Computed values

| formula | space group | functional | static dielectric constant | expt. |
|---|---|---|---|---|
| Cs2LiInF6 | Fm-3m | DFT (r2SCAN) | 12.8 | - |
| HgS | Pnma | r2SCAN+rVV10 | 23.3 | HgS (cinnabar, P3121): static permittivity = 20 (at 1 MHz) |